the reaction CCHO* + O* → CCO* + OH* on Ru(10-15); harmonic transition-state theory on r²SCAN+rVV10//rev-vdW-DF2 (remark: the same calculation in rev-vdW-DF2 missed its lab check on barriers); 200 °C forward rate constant per site at unit coverages, log10(k/s⁻¹): -9.6; 300 °C forward rate constant per site at unit coverages, log10(k/s⁻¹): -5.5; 400 °C forward rate constant per site at unit coverages, log10(k/s⁻¹): -2.7; log10 of the reverse rate constant in s⁻¹ at 300 °C, per site at unit coverages: -2.1
the reaction C2H4* → CH2CH* + H* on Mo(110); harmonic transition-state theory on optB88-vdW//rev-vdW-DF2 (remark: the same calculation in rev-vdW-DF2 missed its lab check on barriers); log10 of the forward rate coefficient in s⁻¹ at 200 °C: 9.4; log10 of the forward rate coefficient in s⁻¹ at 300 °C: 10.1; log10 of the forward rate coefficient in s⁻¹ at 400 °C: 10.6; log10 of the reverse rate constant in s⁻¹ at 300 °C, per site at unit coverages: 5.1; common logarithm of the reaction probability per molecule striking the surface from the gas at 300 °C: 0.0